Computed values

In3YBr6 (space group P2_1/c); r2SCAN+rVV10; minimum yttrium–bromine bond distance d_min: 2.79 angstrom; minimum indium–bromine bond distance d_min: 3.15 angstrom
Al2AuIr2CoTi2 (space group P-4m2); r2SCAN; minimum titanium–cobalt bond distance d_min: 2.60 angstrom; minimum titanium–iridium bond distance d_min: 2.60 angstrom; minimum cobalt–aluminum bond distance d_min: 2.62 angstrom; minimum iridium–aluminum bond distance d_min: 2.62 angstrom; minimum gold–aluminum bond distance d_min: 2.70 angstrom
MoAg3Br6Cl2 (space group C2/m); r2SCAN+U+rVV10; minimum silver–chlorine bond distance d_min: 2.49 angstrom; minimum molybdenum–bromine bond distance d_min: 2.60 angstrom
CoSc2As (space group Amm2); r2SCAN; minimum cobalt–arsenic bond distance d_min: 2.53 angstrom; minimum scandium–cobalt bond distance d_min: 2.68 angstrom
Cs2ThBr4Cl2 (space group C2/m); r2SCAN+rVV10; minimum thorium–chlorine bond distance d_min: 2.66 angstrom; minimum thorium–bromine bond distance d_min: 2.84 angstrom; minimum cesium–chlorine bond distance d_min: 3.67 angstrom
RaYb2CoO5 (space group Immm); r2SCAN+U; minimum cobalt–oxygen bond distance d_min: 1.88 angstrom; minimum ytterbium–oxygen bond distance d_min: 2.22 angstrom; minimum radium–oxygen bond distance d_min: 2.89 angstrom
CoBi2O6 (space group P321); r2SCAN+U; minimum cobalt–oxygen bond distance d_min: 1.89 angstrom; minimum bismuth–oxygen bond distance d_min: 2.10 angstrom
Y3Ir2Al3 (space group Pnma); r2SCAN; minimum iridium–aluminum bond distance d_min: 2.47 angstrom; minimum yttrium–iridium bond distance d_min: 2.90 angstrom; minimum yttrium–aluminum bond distance d_min: 2.99 angstrom